First-principles data

[rev-vdW-DF2//r²SCAN+rVV10] Mo native oxide, modeled as a-MoO3 with 4.1 OH/nm², reaction MoCl5 → MoCl4* + Cl* at a full inhibitor layer of pyridine (bound by pyridine → C5H4N* + H*; 2.0 per nm²), 1.46 nm² cell (remark: not checked against measurements; a surface atom is drawn up, over an unknown barrier; its electronic state is in doubt; may be too low, as electrons probably enter the slab's coarsely sampled conduction band; one patch of a glass that a learned potential made): E(adsorbed products) − E(separated reactants) = -2.27 eV
[transition-state theory on optB88-vdW//r²SCAN+rVV10] Si0.5Ge0.5(100) terminated with OH on the Si atom and H on the Ge atom of every dimer, on alternate sides of the row, reaction Ge-H* + MoCl5 → Ge-MoCl4* + HCl at a full inhibitor layer of (dimethylamino)trimethylsilane (bound by SiMe3(NMe2) + H* → SiC3H9* + C2H7N; 3.3 per nm²), less one molecule per cell,, 1.22 nm² cell, gas at 10 Pa (remark: not checked against measurements; an electron may have moved between the precursor and the surface; from a constrained structure, not a true saddle; one random arrangement of the alloy; with estimated vibrations): log10 of the site-normalised net rate (s⁻¹) at 250 °C, parallel reactions not considered = -6.3, log10 of the site-normalised net rate (s⁻¹) at 400 °C, parallel reactions not considered = -4.9, log10 of the site-normalised net rate (s⁻¹) at 550 °C, parallel reactions not considered = -4.0
[transition-state theory on rev-vdW-DF2//r²SCAN+rVV10] bare copper(111), reaction RuO4 → RuO4* (between the inhibitors) at a full inhibitor layer of octylphosphonic acid (bound by OctPO3H2 → PC8H18O3* + ½ H2; 5.4 per nm²), less one molecule per cell,, 1.48 nm² cell, gas at 10 Pa (remark: not checked against measurements; from a constrained structure, not a true saddle; the inhibitors move aside, over an unknown barrier; the reference layer relaxed to a lower form; the top may be a constrained point on the way into the layer; with estimated vibrations): log10 of the site-normalised net rate (s⁻¹) at 150 °C, parallel reactions not considered = -1.5, log10 of the site-normalised net rate (s⁻¹) at 250 °C, parallel reactions not considered = -1.1, log10 of the site-normalised net rate (s⁻¹) at 350 °C, parallel reactions not considered = -0.9
[transition-state theory on optB88-vdW//r²SCAN+rVV10] non-crystalline RuO2 skin on Ru(0001) carrying 3.8 OH groups per nm² (native oxide of ruthenium, modelled), reaction Ru(EtCp)2 → C14H17Ru* + H* (by C-H scission; Ru(EtCp)2 = bis(ethylcyclopentadienyl)ruthenium) at a full inhibitor layer of acetic acid (bound by AcOH + OH* → C2H3O2* + H2O; 3.8 per nm²), less one molecule per cell,, 1.57 nm² cell, gas at 10 Pa (remark: not checked against measurements; from a constrained structure, not a true saddle; its electronic state is in doubt; one patch of a glass that a learned potential made; the product can fall back, so it assumes a further step that takes 1 s; the reference layer relaxed to a lower form; with estimated vibrations): log10 of the site-normalised net rate (s⁻¹) at 150 °C, parallel reactions not considered = -12.6, log10 of the site-normalised net rate (s⁻¹) at 250 °C, parallel reactions not considered = -12.9, log10 of the site-normalised net rate (s⁻¹) at 350 °C, parallel reactions not considered = -13.2
[transition-state theory on ωB97M-V//r²SCAN+rVV10] a-HfO2 (6.7 OH/nm²), tricarbonyl(cycloheptatriene)molybdenum adsorbed, 1.19 nm² cell (remark: not checked against measurements; one patch of a glass that a learned potential made): Arrhenius activation energy E_a,des for desorption of the intact molecule, T = 250 °C = 1.15 eV, decadic logarithm of the molecular desorption rate constant in s⁻¹ at 150 °C = 4.7, decadic logarithm of the molecular desorption rate constant in s⁻¹ at 250 °C = 7.3, decadic logarithm of the molecular desorption rate constant in s⁻¹ at 350 °C = 9.1, decadic logarithm of the molecular desorption rate constant in s⁻¹ at 450 °C = 10.3
[transition-state theory on r²SCAN+rVV10] pristine TiN(100), tricarbonyl(cycloheptatriene)molybdenum adsorbed on a full inhibitor layer of ethanol (bound by EtOH → C2H5O* + ½ H2; 6.7 per nm²), 1.78 nm² cell, gas at 10 Pa (remark: not checked against measurements; its electronic state is in doubt; with estimated vibrations): lg θ_eq for molecular adsorption at 250 °C, with no reactions considered = -10.2
[transition-state theory on optB88-vdW//r²SCAN+rVV10] bare CoSi2(111), ending in a Si-Co-Si trilayer, tricarbonyl(trimethylenemethane)ruthenium adsorbed on a full inhibitor layer of (dimethylamino)trimethylsilane (bound by SiMe3(NMe2) → SiC5H14N* + H*; 2.7 per nm²), less one molecule per cell,, 1.10 nm² cell, gas at 10 Pa (remark: not checked against measurements; with estimated vibrations): lg θ_eq for molecular adsorption at 250 °C, with no reactions considered = -5.1
[r²SCAN+rVV10] amorphous Si3N4 with surface densities of 4.3 NH2 and 4.3 NH per nm², tricarbonyl(trimethylenemethane)ruthenium adsorbed on a full inhibitor layer of pivalic acid (bound by tBuCOOH + NH2* → C5H9O2* + NH3; 3.4 per nm²), 1.16 nm² cell (remark: not checked against measurements; one patch of a glass that a learned potential made; the slab has a lower form): molecular adsorption energy, E(surface + molecule) − E(surface) − E(molecule) = -0.43 eV